First-principles data

r²SCAN+D4 run on 2H-silicon carbide (10-10), 8.0 Å film, hydrogen-capped finished: E_vac − E_CBM = 1.8 eV
LDA run on Hg2ZnTe3, (010) film, about 13 Å thick ({110} on the underlying cubic axes), with Se for the outermost Te finished: E_vac − E_CBM = 4.8 eV
HSE06@PBE run on Hf2ZrSe6 (C2/m), sheet, 2 layers finished: E_vac − E_CBM = 4.7 eV
LDA run on BiSbSeTe2 (C2/m, monoclinic), atomically thin sheet, 1 layer finished: E_vac − E_CBM = 4.6 eV
PBE run on lutetium niobate (LuNbO4) (P2/c, monoclinic), (0 0 1) facet, 10.5 Å film finished: E_vac − E_CBM = 4.1 eV
PBE run on SiGe (Imm2), (100) surface, 3.9 Å film, hydrogen-capped finished: E_vac − E_CBM = 2.8 eV
PBE run on SiPb (10-10) (P63mc, hexagonal), 3.8 Å film finished: E_vac − E_CBM = 4.1 eV
PBE run on ordered ZnS0.75Se0.25 (0 1 0) (Cm, monoclinic), 7.8 Å film finished: E_vac − E_CBM = 3.7 eV
PBE run on ZnTiO2Cl2, bromine-for-chlorine substitution (next to 2 Ti) in a sheet, 1 in 8 (remark: doubtful) finished: E_vac − E_CBM = 5.2 eV
WC run on zinc metasilicate (ZnSiO3) (C2/m, monoclinic), (0 0 1) facet, 22.1 Å film finished: E_vac − E_CBM = 4.9 eV
PBEsol run on Tl3Cl2I (P-6m2), (11-20) surface, 9.2 Å film finished: E_vac − E_CBM = 2.8 eV
PBE0@PBE run on Si3GeSn2 (1 0 0) (I-4m2, tetragonal), 4.1 Å film, hydrogen-capped finished: E_vac − E_CBM = 2.8 eV